Computed values

Compound, Symmetry, System, Functional, E_surf [J m⁻²], expt.
(010)-oriented NbTiO4 surface, #65, film thickness 6.8 Å, vdW-DF-C09, 1.00, -
Co, Fm-3m, "(111) surface, 12.2 Å film", PBE, 2.06, "Co (Fm-3m): mean surface energy 2.282 J/m² (high temperature, near melting point)"